{"formula": "gaseous WHF3", "case": "name: trifluorohydridotungsten", "xc": "ωB97X-D3(BJ)", "zero-point vibrational energy [eV]": 0.331, "lowest harmonic wavenumber ν̃_min [1/cm]": 141, "highest vibrational frequency in the harmonic approximation [1/cm]": 2124}
{"formula": "gaseous GeMe3Br⁺", "case": "doublet, cation of: bromotrimethylgermane", "xc": "ωB97X-D3(BJ)", "zero-point vibrational energy [eV]": 2.967}
{"formula": "gaseous MoBr4⁻", "case": "quartet, anion of: molybdenum tetrabromide", "xc": "ωB97X-D3(BJ)", "zero-point vibrational energy [eV]": 0.081, "lowest harmonic wavenumber ν̃_min [1/cm]": 21, "highest vibrational frequency in the harmonic approximation [1/cm]": 300}
{"formula": "gaseous GeMe(OMe)2", "case": "name: dimethoxo(methyl)germanium", "xc": "ωB97X-D3(BJ)", "zero-point vibrational energy [eV]": 3.283}
{"formula": "gaseous HfI⁻", "case": "triplet, anion of: hafnium monoiodide", "xc": "ωB97X-D3(BJ)", "zero-point vibrational energy [eV]": 0.009, "harmonic vibrational wavenumber [1/cm]": 150}
{"formula": "gaseous Ir(C5Me5)(C2H4)⁻", "case": "doublet, anion of: (ethylene)(pentamethylcyclopentadienyl)iridium", "xc": "ωB97X-D3(BJ)", "zero-point vibrational energy [eV]": 7.444}
{"formula": "gaseous MoCp2Cl⁻", "case": "singlet, anion of: chlorobis(cyclopentadienyl)molybdenum", "xc": "ωB97X-D3(BJ)", "zero-point vibrational energy [eV]": 4.621}
{"formula": "gaseous As(OMe)2⁺", "case": "singlet, cation of: dimethoxoarsenic", "xc": "ωB97X-D3(BJ)", "zero-point vibrational energy [eV]": 2.323}
{"formula": "gaseous ZnH(OtBu)⁺", "case": "doublet, cation of: (tert-butoxo)hydridozinc", "xc": "ωB97X-D3(BJ)", "zero-point vibrational energy [eV]": 3.548}
{"formula": "gaseous La(OMe)⁺", "case": "doublet, cation of: methoxolanthanum", "xc": "ωB97X-D3(BJ)", "zero-point vibrational energy [eV]": 1.123, "lowest harmonic wavenumber ν̃_min [1/cm]": 141, "highest vibrational frequency in the harmonic approximation [1/cm]": 3148}
{"formula": "gaseous SiMe2(SMe)", "case": "name: (methanethiolato)dimethylsilicon", "xc": "ωB97X-D3(BJ)", "zero-point vibrational energy [eV]": 3.093}
{"formula": "gaseous BMeF2", "case": "name: difluoro(methyl)borane", "xc": "ωB97X-D3(BJ)", "zero-point vibrational energy [eV]": 1.266, "lowest harmonic wavenumber ν̃_min [1/cm]": 124, "highest vibrational frequency in the harmonic approximation [1/cm]": 3170}
{"formula": "gaseous HfBr4⁺", "case": "doublet, cation of: hafnium tetrabromide", "xc": "ωB97X-D3(BJ)", "zero-point vibrational energy [eV]": 0.087, "lowest harmonic wavenumber ν̃_min [1/cm]": 40, "highest vibrational frequency in the harmonic approximation [1/cm]": 321}
{"formula": "gaseous WFCl", "case": "name: chlorofluorotungsten", "xc": "ωB97X-D3(BJ)", "remark": "a ground state's spin is unsure", "zero-point vibrational energy [eV]": 0.076}
{"formula": "gaseous MoCl3Br2⁺", "case": "singlet, cation of: dibromotrichloromolybdenum", "xc": "ωB97X-D3(BJ)", "remark": "a ground state's spin is unsure", "zero-point vibrational energy [eV]": 0.179, "lowest harmonic wavenumber ν̃_min [1/cm]": 23, "highest vibrational frequency in the harmonic approximation [1/cm]": 464}
{"formula": "gaseous F2⁻", "case": "doublet, much stretched, anion of: fluorine", "xc": "ωB97X-D3(BJ)", "zero-point vibrational energy [eV]": 0.026, "harmonic vibrational wavenumber [1/cm]": 415}
{"formula": "gaseous AlCp", "case": "name: (cyclopentadienyl)aluminium", "xc": "ωB97X-D3(BJ)", "zero-point vibrational energy [eV]": 2.301}
{"formula": "gaseous CF2", "case": "name: difluorocarbene", "xc": "ωB97X-D3(BJ)", "zero-point vibrational energy [eV]": 0.191}
{"formula": "gaseous Nb(SH)4", "case": "name: tetrakis(sulfanyl)niobium", "xc": "ωB97X-D3(BJ)", "zero-point vibrational energy [eV]": 1.001}
{"formula": "gaseous Co(MeCp)⁺", "case": "quartet, cation of: (methylcyclopentadienyl)cobalt", "xc": "ωB97X-D3(BJ)", "zero-point vibrational energy [eV]": 3.051}
{"formula": "gaseous MoCpH(CO)2⁻", "case": "doublet, anion of: dicarbonyl(cyclopentadienyl)hydridomolybdenum", "xc": "ωB97X-D3(BJ)", "zero-point vibrational energy [eV]": 2.885}
{"formula": "gaseous MoO2(OiPr)", "case": "name: isopropoxodioxomolybdenum", "xc": "ωB97X-D3(BJ)", "zero-point vibrational energy [eV]": 2.857}
{"formula": "gaseous GaClBr⁻", "case": "singlet, anion of: bromochlorogallium", "xc": "ωB97X-D3(BJ)", "zero-point vibrational energy [eV]": 0.035}
{"formula": "gaseous AlH(OEt)", "case": "name: ethoxohydridoaluminium", "xc": "ωB97X-D3(BJ)", "zero-point vibrational energy [eV]": 2.082}